DFT results

[r²SCAN] IrCo3Ni in R3m, (11-20) surface, 7.7 Å film: magnetic moment = 1.39 μB per atom